DFT results

crystal & symmetry & theory & density of states within about 0.2 eV of the Fermi energy [states/eV per atom] \\
\hline
trigonal VMo$_3$Ga$_2$C$_2$ & P3m1 & r2SCAN+SOC & 0.639 \\